Simulation summary

r2SCAN meta-GGA predicts that Ga2CrReO8 (space group Cmmm) has a formation energy of -1.94 eV/atom.
r2SCAN+rVV10 predicts that Rb2Nb2P2S11 (space group P2_1/m) has a formation energy of -0.94 eV/atom.